When the reaction RhH(PF3)* → Rh(PF3)* + H* on Al/Rh-terminated RhAl(110) is calculated with optB88-vdW//rev-vdW-DF2 (remark: this method puts whole depositions too far uphill), the reaction energy (each species adsorbed separately) is 0.26 eV.
When an O atom (bonded to 3 In and 1 Ga; 3.67 Å from the defect) at interstitial H (charge -1; as a hydroxyl; nearest metals Zn at 2.4 Å, Zn at 2.5 Å, In at 2.8 Å, In at 2.9 Å and In at 2.9 Å) in In-Ga-Zn oxide (amorphous, 2:2:1 metal atomic ratio) is calculated with LAK on r2SCAN geometries (remark: such values missed their lab check; a learned potential made the glass; metals trap two of the electrons, and in HSE06 such forms are almost never as stable as charge +1; includes a lasting rearrangement of the glass), the quadrupole coupling C_Q of ¹⁷O is -1.91 MHz.
We ran r2SCAN+rVV10 on CH4 adsorbed on fluorinated rutile TiO2(110), with 5.2 terminal F and 5.2 bridging F per nm² (coverage 0.87 per nm², intact) (remark: the surface is metastable, as it has a lower form) and found that its shortest nonbonded distance from adsorbate H to surface F is 2.63 Å and its largest change in C-H bond length on adsorption is 0.002 Å.
When an O atom (neighbours Ga at 1.83 Å (which has 4 O), Ga at 1.84 Å (4 O), Zn at 2.35 Å (5 O), In at 2.37 Å (6 O)) in In-Ga-Zn oxide (amorphous, 2:3:1 metal atomic ratio) (defect-free, quenched sample 1) is calculated with HSE06 ΔSCF on r2SCAN geometries (remark: not checked against measurements; a learned potential made the glass), the core-level O 1s binding-energy shift (relative to its element's mean in the defect-free film) is 0.21 eV.
When antimony substituting for aluminum (Sb_Al) in corundum (Al2O3) (charge -3, spin 1/2, about C1 symmetry, nucleus: Al with 6 O at 1.86 to 2.06 Å, 2.75 Å from the atom with the most spin) is calculated with DD-PBE0 on HSE06 geometries (remark: this charge is never the stable one), the quadrupole coupling eQVzz/h of ²⁷Al is 4.31 MHz and the net spin on the atom (in its Voronoi cell) is 0.092 electrons.
We ran ωB97M-V//ωB97X-D3(BJ) on dissociative attachment of an electron to an isolated GeF4(py) molecule to give GeF3(py) and an atomic fluorine anion (py: pyridine) (remark: not checked against measurements) and found that its thermochemical threshold energy at 0 K is 1.99 eV.
We ran LAK on r2SCAN geometries on an O atom (bonded to 2 Ga and 1 Zn; 3.29 Å from the defect) at an O vacancy (charge 0; the missing O was bonded to 1 Ga and 2 Zn; nearest metals Ga at 1.6 Å, Zn at 1.7 Å, Zn at 2.4 Å, Zn at 2.8 Å and Zn at 2.8 Å) in amorphous GaZnO_x (Ga/Zn = 1/5) (remark: such values missed their lab check; a learned potential made the glass) and found that its quadrupole coupling C_Q of ¹⁷O is 4.47 MHz.
We ran TASK on r2SCAN+rVV10 geometries on a zero-bias MIM junction of FE Hf0.5Zr0.5O2(001) (Pca2_1) with Mo(110) on both sides (8 cation planes thick, ordered alloy, bcc Mo strained to fit the film, abrupt single-domain model, polarization counted from cubic fluorite, with W in place of all the outermost cations and 1 O added for each outermost cation at its top interface, polarized away from the top interface) (remark: not checked against measurements; the film became distorted at an interface) and found that its out-of-plane electric field in the film (negative if it opposes the polarization) is -5.0 MV/cm.
When the Sn–Os pair (neutral atoms, isolated) (lowest electronic state found, spin-unrestricted) is calculated with scalar-relativistic r2SCAN, the net number of unpaired spins (1.1 Å apart) is 0.00, the net number of unpaired spins (1.2 Å apart) is 0.00, the net number of unpaired spins (1.3 Å apart) is 0.00, the net number of unpaired spins (1.4 Å apart) is 0.00, the net number of unpaired spins (1.5 Å apart) is 0.00 and the net number of unpaired spins (1.6 Å apart) is 2.
When a C atom (bonded to H and 2 C; C-C 1.38 to 1.41 Å; the higher in binding energy of 2 such) of gaseous benzotriazole (isolated molecule) is calculated with r2SCAN on r2SCAN+rVV10 geometries, the Bader charge of C (ground state) is 0.13 e and the Bader charge of C (with the core hole, counting its charge) is -1.20 e.
When a single Cu adatom on the Ru(0001) surface alloy with 25 at.% Ga in the outermost layer is calculated with RPBE (remark: not checked against measurements; the added element's arrangement is assumed), the hopping diffusion barrier in the easiest direction is 0.304 eV.
We ran RPBE//rev-vdW-DF2 on SiClI3 adsorbate on IrSi(011) with Si termination, indexed with axes b < a < c (remark: the same calculation in rev-vdW-DF2 missed its lab check; some starts fell apart, so it may be short-lived) and found that its adsorption energy (negative if bound) is 0.33 eV and its formation energy (against HCl(g), SiH4(g), HI(g) and H2(g)) is -2.07 eV.
We ran r2SCAN+rVV10 on the etch step (*Ge)(*GeH)(*Si)Si(OH) + HCl(g) → (*Ge)(*GeH)SiCl(OH) + *SiH (HCl breaking the Si-Si back bond) on Si0.5Ge0.5(100) fully covered by OH–Si–Ge–H dimers, with the adsorbates on alternating sides of the row (at the Si that starts bonded to O at 1.66, Si at 2.36, Ge at 2.40 and Ge at 2.47 Å, whose 2.36 Å bond breaks, 1.22 nm² cell) (remark: its k-points omit Γ, so the gap may be too wide; one random arrangement of the alloy) and found that its calculated gap of the thin slab with its surface states (before the step) is 1.49 eV, its calculated gap of the thin slab with its surface states (at the transition state) is 1.38 eV and its calculated gap of the thin slab with its surface states (with the products adsorbed) is 1.66 eV.
When body-centered cubic W(100) with one adsorbed S atom in each surface cell (161 Å² surface cell) is calculated with PBEsol+SOC + Boltzmann transport (remark: the same calculation in r2SCAN missed its lab check; the bare face reconstructs in this cell), the diffuseness 1 - p of electron scattering (share of drift momentum lost, 0 if specular) is 0.578, the added resistivity times thickness per surface of a thick film is 11.69 μΩ cm nm, the diffuse-scattering cross-section per defect is 25.0 Å² and the rise in resistivity times thickness over the clean surface's, scaled to one defect per nm² is 5.05 μΩ cm nm.
When an O atom (bonded to 4 In at 2.10 to 2.28 Å) in In-Ga-Zn oxide (amorphous, 2:1:2 metal atomic ratio) (defect-free, quenched sample 2) is calculated with HSE06 on r2SCAN geometries (remark: such values missed their lab check; a learned potential made the glass), the quadrupole coupling C_Q of ¹⁷O is -1.00 MHz.
We ran transition-state theory on rev-vdW-DF2//r2SCAN+rVV10 on tetrakis(dimethylamido)titanium adsorbed on amorphous SiO2 with 4.1 OH per nm² (1.45 nm² cell, gas at 10 Pa) (remark: not checked against measurements; one patch of a glass that a learned potential made; the slab has a lower form) and found that its log10 of the equilibrium fractional coverage by the intact molecule, ignoring reactions (250 °C) is -5.8.
When the gas-phase reaction Mo(MeCp)(CO)2(NO) → Mo(CO)2(NO) + MeCp is calculated with a collision-limit estimate on r2SCAN-D4//PBE0-D3(BJ) (remark: not checked against measurements), the log10 of an upper bound on the high-pressure rate constant in s⁻¹ (200 °C) is -30.1, the log10 of an upper bound on the high-pressure rate constant in s⁻¹ (300 °C) is -21.2 and the log10 of an upper bound on the high-pressure rate constant in s⁻¹ (400 °C) is -14.9.
When the reaction ZrI4* + Si* → ZrI3* + SiI* on Si-terminated ZrSi2(021) (axes c < a < b) is calculated with RPBE//rev-vdW-DF2 (remark: this method puts whole depositions too far uphill), the reaction energy (each species adsorbed separately) is -0.36 eV.
When the reaction H(g) → H(surface) on germanium (100) surface, initially bare with p(2×2) buckled dimers, with 7.8 × 10¹⁴ H atoms/cm² adsorbed (1.28 nm² cell) is calculated with r2SCAN+rVV10 (remark: this method missed its lab check on metals; a rebuilt layer, which a real surface needn't reach), the mean reaction energy (from zero up to this coverage) is -2.86 eV.
We ran r2SCAN+rVV10 on the etch step (*Si)SnF3 + HF(g) → *SiH + SnF4(g) (HF breaking the last Sn-Si back bond; once the site has reacted with 2 F2; Sn in place of the reacting Si atom) on (2×1) Si(100) with one fluorine atom chemisorbed on each atom of the surface dimers (1.18 nm² cell) (remark: its k-points omit Γ, so the gap may be too wide; may include the relief of strain in an etched pit) and found that its highest occupied level of the slab (after the step, with any gaseous product gone, relative to vacuum) is -6.77 eV and its lowest unoccupied level of the slab (after the step, with any gaseous product gone, relative to vacuum) is -5.14 eV.
When HF2⁻-mediated Si–O bond breaking with NH4⁺ participation in the SiO2 model compound Si(OH)3-OSi(OH)3 in water (3 further explicit waters, etchant at 1 mol/L, its parts already together, associative path) is calculated with LC-ωPBE-D3(BJ)/SMD//B3LYP-D4 (remark: this method missed its lab check), the Gibbs energy of the reactant complex relative to the separated reactants (25 °C) is 0.2 kJ/mol, the Gibbs energy of the first transition state relative to the separated reactants (Si-F forms, 25 °C) is 39.5 kJ/mol, the Gibbs energy of the first intermediate relative to the separated reactants (adduct, 25 °C) is 25.4 kJ/mol, the Gibbs energy of the second intermediate relative to the separated reactants (adduct, 25 °C) is 35.2 kJ/mol, the Gibbs energy of the third transition state relative to the separated reactants (Si-O breaks, 25 °C) is 43.4 kJ/mol and the Gibbs energy of the product complex relative to the separated reactants (25 °C) is 10.3 kJ/mol.
We ran HSE on gallium in an interstitial position (Ga_i) in sinoite (Si2N2O) (in the lowest form on its migration path) (remark: not checked against measurements) and found that its relaxation volume (charge +1, Fermi level at the valence band top) is 7.6 Å³ and its relaxation volume (charge +1, Fermi level at the conduction band bottom) is 16.8 Å³.
When an isolated pair of neutral Mn and Co atoms (lowest electronic state found, positive if the Co end is positive) is calculated with scalar-relativistic r2SCAN, the dipole moment (2 Å apart) is -0.69 D.
When the gas-phase dissociative ionization e⁻ + Zr(CH2SiMe3)Cl3 → ZrCl3 + CH2SiMe3⁺ (rearranged) + 2 e⁻ is calculated with ωB97M-V//ωB97X-D3(BJ) (remark: not checked against measurements), the thermochemical threshold energy at 0 K is 9.51 eV.